DFT results

When the elementary step *SiBrCH3 → *SiCH3 + *Br on the Si/Ti-terminated (131) facet of TiSi2 (C54 structure, a < b < c) is calculated with harmonic transition-state theory on rev-vdW-DF2 (remark: this method missed its lab check on barriers), the log₁₀ of the forward rate constant k<sub>f</sub> (s⁻¹) at 200 °C is 11.6, the log₁₀ of the forward rate constant k<sub>f</sub> (s⁻¹) at 300 °C is 11.6, the log₁₀ of the forward rate constant k<sub>f</sub> (s⁻¹) at 400 °C is 11.7 and the log10 k<sub>b</sub> (s⁻¹ per site, unit coverages) at 300 °C is 3.1.
When the gas-phase protolysis Ru(dmpd)2 + CH3OH → Ru(CH3O)(dmpd) + Hdmpd (Hdmpd: 2,4-dimethyl-1,3-pentadiene, dmpd: 2,4-dimethylpentadienyl) is calculated with ωB97M-V//ωB97X-D3(BJ) (remark: this method missed its lab check on activation energies; the saddle lies below the separated products), the H(TS) − H(separated reactants) at 298 K on the singlet (S = 0) surface is 69.8 kJ mol⁻¹.
We ran r2SCAN+rVV10 on one H2 molecule in amorphous GeSe (at one cell's lowest site, centred 2.36 Å from the nearest atom of the undisturbed glass, closest contact H to Se 2.84 Å) (remark: not checked against measurements; a learned potential made the glass; bonds of the glass change) and found that its solution energy (relative to the free gas, negative if bound) is 0.14 eV and its zero-point correction to the dissolution energy is 0.08 eV.
We ran r2SCAN+rVV10 on FE Hf<sub>0.5</sub>Zr<sub>0.5</sub>O<sub>2</sub>(111) (Pca2_1) between (111)-oriented rhodium plates with no voltage across them (6 cation planes thick, ordered alloy, fcc Rh strained to fit the film, abrupt single-domain model, polarization counted from cubic fluorite, with 1/2 O added for each outermost cation at its top interface, polarized away from the top interface) (remark: not checked against measurements; includes any change in the interface's reconstruction) and found that its formation energy of the O-rich interface from the stoichiometric one, referenced to O<sub>2</sub> at 0 K without correction is -1.88 eV per O added.